trigonal Rh2Pd(0001) (space group P-3m1), film thickness 13.2 Å / r2SCAN / DOS within ~0.2 eV of E_F 1.838 states/eV per atom
Mg2Pd3Sb (space group P-3m1), (11-20) surface, 4.5 Å film / r2SCAN (remark: doubtful) / DOS within ~0.2 eV of E_F 0.333 states/eV per atom